CsFeO₂ (space group #46) (transition: Néel) was studied in r2SCAN linear response, Monte Carlo, where its Néel temperature from linear-response theory equals 1056 K.